Simulation summary

When a neutral Si vacancy (site 4 of 7) in Ge9Si7 (space group Pmm2) (32-atom cell) is calculated with DFT-HSE06, the theoretical occupied-unoccupied gap is 0.000 eV.
We ran DFT-HSE06 on a neutral Cu interstitial in K2CdSn (space group Cmcm) (32-atom cell) and found that its theoretical occupied-unoccupied gap is 0.000 eV.